Simulation summary

1. monoclinic Ga2O7V2 (space group C2/c, #15): r²SCAN+U nearest neighbours (V–O) 1.73 Å, nearest neighbours (Ga–O) 1.83 Å
2. rhombohedral IrK2Nd2O7 (space group R-3c, #167): r2SCAN meta-GGA nearest neighbours (Ir–O) 1.93 Å, nearest neighbours (Nd–O) 2.25 Å, nearest neighbours (K–O) 2.67 Å
3. rhombohedral AlGa3O6 (space group R-3, #148): r2SCAN meta-GGA nearest neighbours (Al–O) 1.87 Å, nearest neighbours (Ga–O) 1.91 Å
4. Ca6CoN5 (space group P63/mcm): r2SCAN meta-GGA nearest neighbours (Co–N) 1.82 Å, nearest neighbours (Ca–N) 2.41 Å
5. orthorhombic Ca2Cu2O5 (space group Pna21, #33): r2SCAN meta-GGA nearest neighbours (Cu–O) 1.81 Å, nearest neighbours (Ca–O) 2.25 Å
6. monoclinic Mg2O7V2 (space group C2/m, #12): r2SCAN meta-GGA nearest neighbours (V–O) 1.69 Å, nearest neighbours (Mg–O) 2.05 Å
7. Tb(SeO3)Cl (space group Pnma): r2SCAN meta-GGA nearest neighbours (Se–O) 1.67 Å, nearest neighbours (Tb–O) 2.22 Å, nearest neighbours (Tb–Cl) 2.74 Å
8. rhombohedral Ba3IrO6Sr (space group R-3c, #167): r2SCAN meta-GGA nearest neighbours (Ir–O) 2.07 Å, nearest neighbours (Sr–O) 2.47 Å, nearest neighbours (Ba–O) 2.74 Å
9. Mg2FeH6 (space group Fm-3m): r2SCAN meta-GGA nearest neighbours (Fe–H) 1.55 Å, nearest neighbours (Mg–H) 2.25 Å
10. cubic F6K2Ni (space group Fm-3m, #225): r²SCAN+U nearest neighbours (Ni–F) 1.78 Å, nearest neighbours (K–F) 2.85 Å
11. Mn3O2(BO3) (space group Pbam): r²SCAN+U nearest neighbours (B–O) 1.38 Å, nearest neighbours (Mn–O) 1.96 Å
12. tetragonal B2C2La (space group P4/mbm, #127): r2SCAN meta-GGA nearest neighbours (B–C) 1.53 Å, nearest neighbours (La–C) 2.84 Å
13. monoclinic Se3Th (space group P21/m, #11): r²SCAN+rVV10 nearest neighbours (Se–Se) 2.37 Å, nearest neighbours (Th–Se) 2.96 Å
14. tetragonal AuPdTi3 (space group I4mm, #107): r2SCAN meta-GGA nearest neighbours (Ti–Pd) 2.65 Å, nearest neighbours (Ti–Au) 2.72 Å, nearest neighbours (Ti–Ti) 2.83 Å
15. TaSe2 (space group P-6m2): r²SCAN+rVV10 nearest neighbours (Ta–Se) 2.60 Å
16. rhombohedral Cs2Cu3F12Ir (space group R-3m, #166): r2SCAN meta-GGA nearest neighbours (Cu–F) 1.89 Å, nearest neighbours (Ir–F) 1.95 Å, nearest neighbours (Cs–F) 3.11 Å
17. orthorhombic BaGa2O3S (space group Imm2, #44): r2SCAN meta-GGA nearest neighbours (Ga–O) 1.84 Å, nearest neighbours (Ga–S) 2.27 Å, nearest neighbours (Ba–O) 2.77 Å
18. rhombohedral CSY2 (space group R-3m, #166): r2SCAN meta-GGA nearest neighbours (Y–C) 2.53 Å, nearest neighbours (Y–S) 2.83 Å
19. rhombohedral AgNO3 (space group R3m, #160): r2SCAN meta-GGA nearest neighbours (N–O) 1.25 Å, nearest neighbours (Ag–O) 2.64 Å
20. triclinic BaO14P4Sc2 (space group P-1, #2): r2SCAN meta-GGA nearest neighbours (P–O) 1.50 Å, nearest neighbours (Sc–O) 2.05 Å, nearest neighbours (Ba–O) 2.82 Å
21. NbSbO4 (space group Pna21): r2SCAN meta-GGA nearest neighbours (Nb–O) 1.84 Å, nearest neighbours (Sb–O) 2.02 Å
22. RhO2 (space group P42/mnm): r2SCAN meta-GGA nearest neighbours (Rh–O) 1.95 Å
23. CoAsS (space group Pca21): r2SCAN meta-GGA nearest neighbours (Co–S) 2.28 Å, nearest neighbours (As–S) 2.29 Å
24. trigonal Mn4Nb2O9 (space group P-3c1, #165): r²SCAN+U nearest neighbours (Nb–O) 1.90 Å, nearest neighbours (Mn–O) 2.08 Å
25. monoclinic CeGeKSe4 (space group P21, #4): r²SCAN+rVV10 nearest neighbours (Ge–Se) 2.32 Å, nearest neighbours (Ce–Se) 3.00 Å, nearest neighbours (K–Se) 3.32 Å
26. Ca2Co2B2P4O16(OH)2·4H2O (space group P-1): r²SCAN+U nearest neighbours (H–O) 0.97 Å, nearest neighbours (B–O) 1.46 Å, nearest neighbours (P–O) 1.51 Å, nearest neighbours (Co–O) 2.03 Å, nearest neighbours (Ca–O) 2.34 Å
27. trigonal As2LaLi3 (space group P-3m1, #164): r2SCAN meta-GGA nearest neighbours (Li–As) 2.61 Å, nearest neighbours (Li–Li) 2.69 Å, nearest neighbours (La–As) 3.11 Å
28. orthorhombic In3O7Sb (space group Cmcm, #63): r2SCAN meta-GGA nearest neighbours (Sb–O) 1.95 Å, nearest neighbours (In–O) 2.13 Å
29. K3LuSb2 (space group Ibam): r²SCAN+rVV10 nearest neighbours (Lu–Sb) 2.97 Å, nearest neighbours (K–Sb) 3.50 Å
30. cubic F3Mg3N (space group Pm-3m, #221): r2SCAN meta-GGA nearest neighbours (Mg–F) 2.10 Å, nearest neighbours (Mg–N) 2.10 Å
31. trigonal O6SrTeV (space group P312, #149): r2SCAN meta-GGA nearest neighbours (Te–O) 1.93 Å, nearest neighbours (V–O) 1.93 Å, nearest neighbours (Sr–O) 2.56 Å
32. rhombohedral F6RhRu (space group R-3, #148): r2SCAN meta-GGA nearest neighbours (Ru–F) 1.98 Å, nearest neighbours (Rh–F) 2.00 Å